First-principles data

LDA on r2SCAN+rVV10 geometries gives a free-standing (101) slab of tetragonal (P42/nmc) ZrO2 with 6 cation layers (indexed on a 3.6 × 3.6 × 5.2 Å cell, bare, doped with 1 Ge for Zr per 45 Å² cell, dopants in the middle layers) (remark: not checked against measurements) a solution energy (taking up rutile GeO2 and giving off monoclinic ZrO2) of 0.287 eV per Ge and a magnitude of the change on doping in the vacuum-level step of 0.02 eV.